Simulation summary

monoclinic hafnium dioxide, tantalum at an interstitial site, net spin moment: 0 μB for charge +5, 1 μB for charge +4
functional: HISS
remark: the same atoms are lower as another defect; an unsure charge correction; such barriers missed their lab check, and real ones can be far lower
classical barrier for electron capture at charge state +5 (configuration-coordinate diagram): 2.14 eV
non-radiative electron-capture barrier by Marcus theory, starting from charge state +5: 2.05 eV

beta-silicon nitride [P6_3/m, no. 176], germanium substitutional on silicon, net spin moment: 0 μB for charge 0, 1 μB for charge -1
functional: HISS
remark: one charge is never the lowest (negative U); the carrier changes its orbital on the way; from an extrapolated curve; such barriers missed their lab check, and real ones can be far lower
classical barrier for electron capture at charge state 0 (configuration-coordinate diagram): 0.29 eV
non-radiative electron-capture barrier by Marcus theory, starting from charge state 0: 0.30 eV